First-principles data

Compound; Space group; System; Method; Result
CaCuZn2; Cmcm, no. 63; -; r²SCAN; "electron-phonon resistivity at 300 K along the direction of highest conductivity 11.24 μΩ cm; resistivity anisotropy ρ_max/ρ_min 3.20; r2SCAN electron-phonon resistivity at 77 K in the Ziman approximation 2.99 μΩ cm; r2SCAN relative temperature coefficient of the electron-phonon resistivity, d(ln ρ)/dT, at 300 K 0.350 % per K; Drude momentum relaxation time at T = 300 K calculated with r²SCAN 10.1 fs; unscreened plasma frequency ω_p from the r²SCAN functional 5.54 eV"
TaNiB; Pnma, no. 62; -; r²SCAN; bulk modulus K 291 GPa
Y2PtO5; C2/m; (20-1) surface; GGA-PBEsol; E_surf 1.3 J/m2
ordered CdSbO2I0.5Br0.5; Pm, no. 6; -; r2SCAN+rVV10; net magnetization 0.0 μ_B/atom